Simulation summary

C4H6N2Te2Ge (Pmmn), at 4 GPa by CAM-B3LYP+SOC → calculated smallest direct gap 5.515 eV
KInP2S7 (C2), at 2 GPa by GW (G₀W₀@r2SCAN) → calculated smallest direct gap 3.707 eV
CsMg2Cd2As3 (Pmmm) by hybrid DFT (HSE06) → calculated smallest direct gap 1.345 eV
Cs4CdSc2Cl12 (R-3m) by DD-r2SCANH → calculated smallest direct gap 6.728 eV
MnNF (Pmn21) by hybrid DFT (HSE06) → calculated smallest direct gap 1.367 eV, largest spin moment on one atom 2.850 μB
GaSc2N3 (Imm2) by DFT (r2SCAN) → calculated smallest direct gap 3.179 eV
cubic Ba2 Bi1 O6 Sc1 (Fm-3m, No. 225) by DFT (PBEsol) → calculated smallest direct gap 1.915 eV
HBr phase III, -1.2% (001) biaxial strain by DFT (r2SCAN) → calculated smallest direct gap 5.096 eV